Computed values

LDA run on Cs₂KIrBr₆ [Fm-3m], As at the Ir position, 1 in 4 (remark: doubtful: it includes the strain energy of another functional's geometry) finished: ΔE_sub = -0.97 eV
N12 run on CrMnPd₆ [P4/mmm], Sb at the Cr position, 1 in 4 (remark: doubtful: it includes the strain energy of another functional's geometry) finished: ΔE_sub = -2.14 eV
r²SCAN run on monoclinic Sc₂O₃, Sn at the Sc position (site 3 of 3), 1 in 12 finished: ΔE_sub = 7.24 eV
LDA run on NbFeB₄ [P6/mmm], Ni at the Fe position, 1 in 4 (remark: doubtful: it includes the strain energy of another functional's geometry) finished: ΔE_sub = 0.59 eV
MS2 run on alpha-V₂O₅, Ga at the vanadium position, 1 in 8 (remark: doubtful: it includes the strain energy of another functional's geometry) finished: ΔE_sub = 5.26 eV
r²SCAN run on AgAlO2 [Pna21], Co substituting for Al, 1 in 8 finished: ΔE_sub = 5.79 eV
r²SCAN run on Cs2LiAlCl6 [Fm-3m], Si substituting for Al, 1 in 4 finished: ΔE_sub = 3.86 eV
HSE run on Cr₄GeC₂P [P-6m2], Se at the P position, 1 in 4 (remark: doubtful: it includes the strain energy of another functional's geometry) finished: ΔE_sub = -0.23 eV
vdW-DF-cx run on Cu₂InAlS₃Se [P1], Hg at the Cu position (site 1 of 2), 1 in 8 (remark: doubtful: it includes the strain energy of another functional's geometry) finished: ΔE_sub = 1.59 eV
r2SCAN+SOC run on Mg₃Au [P6₃cm], Cu at the Au position, 1 in 6 (remark: doubtful: it includes the strain energy of another functional's geometry) finished: ΔE_sub = 1.66 eV
optB88-vdW run on scheelite-type SrMoO4 [I41/a], As substituting for Mo, 1 in 4 (remark: doubtful: it includes the strain energy of another functional's geometry) finished: ΔE_sub = 6.33 eV
MACE-MPA-0 (machine-learned potential) run on TiVInC [P-3m1], Zn at the In position, 1 in 8 finished: ΔE_sub = 0.07 eV
r²SCAN run on In₆P₂AsSb₃ [Pmm2], Pb at the In position (site 6 of 6), 1 in 12 finished: ΔE_sub = 1.19 eV
r2SCAN+rVV10 run on CrCo₃ [P4/mmm], Ir at the Co position (next to 8 Co and 4 Cr), 1 in 24 (remark: doubtful: it includes the strain energy of another functional's geometry) finished: ΔE_sub = -0.83 eV
HSE run on Cu₂CdSnS₄ [Pmn2₁], P at the S position (site 1 of 3), 1 in 16 (remark: doubtful: it includes the strain energy of another functional's geometry) finished: ΔE_sub = 1.85 eV
MACE-MPA-0 (machine-learned potential) run on TaW₂MoS₈ [Cm], As at the S position (site 1 of 8), 1 in 32 (remark: doubtful: it includes the strain energy of another functional's geometry) finished: ΔE_sub = 1.63 eV
r²SCAN run on Ca₈PtIn₂ [P-1], Ga at the In position, 1 in 6 finished: ΔE_sub = 0.30 eV
r²SCAN run on La4PdAg3 [P4/mmm], Au substituting for Ag (14-fold site), 1 in 12 finished: ΔE_sub = -1.20 eV
GGA-PBEsol run on PtCoO₂ delafossite, Au at the Co position, 1 in 7 finished: ΔE_sub = 5.51 eV
r²SCAN run on Hf₃ZrO [P1], C at the O position (next to 5 Hf and 1 Zr), 1 in 6 (remark: doubtful) finished: ΔE_sub = 3.67 eV
PET-OMat-S (machine-learned potential) run on Cd₃SSe₂ [P31m], P at the Se position (site 2 of 2), 1 in 12 finished: ΔE_sub = 1.61 eV
MACE-MPA-0 (machine-learned potential) run on BiTeSe₄ [P-1], Ge at the Bi position, 1 in 6 (remark: doubtful: it includes the strain energy of another functional's geometry) finished: ΔE_sub = 0.35 eV
HSE run on SrAu2Ga [P63/mmc], Pt substituting for Au, 1 in 16 finished: ΔE_sub = -0.79 eV
r2SCAN+D3(BJ) run on BaMgS₂O₈ [R-3], Nb at the S position, 1 in 8 finished: ΔE_sub = 0.10 eV
GGA-PBEsol run on MgScSe₂ [P-3m1], N at the Se position (next to 3 Mg and 3 Sc), 1 in 18 finished: ΔE_sub = 0.57 eV
r²SCAN run on wolframite-type NiWO₄, Ga at the W position, 1 in 4 (remark: not the ground state) finished: ΔE_sub = 5.91 eV
r2SCAN+D3(BJ) run on stibioclaudetite (SbAsO₃), Pb at the Sb position, 1 in 8 finished: ΔE_sub = 1.41 eV
MS-PBEl run on RuSi₄P₄ [P1], As at the P position (site 4 of 4), 1 in 24 (remark: doubtful: it includes the strain energy of another functional's geometry) finished: ΔE_sub = 0.55 eV
HSE run on La2Pt3InGa4 [C222], Pb substituting for Ga (site 1 of 3), 1 in 12 finished: ΔE_sub = 1.14 eV
GGA-PBEsol run on Ba₂RuIrGa₆ [Fm-3m], Hg at the Ga position, 1 in 24 finished: ΔE_sub = 0.51 eV
r²SCAN run on Mo₃Co₃Al₂ [R32], In at the Al position, 1 in 8 finished: ΔE_sub = 1.18 eV
HSE06+D3(BJ) run on beta-InSe, Sc at the In position, 1 in 16 finished: ΔE_sub = -1.42 eV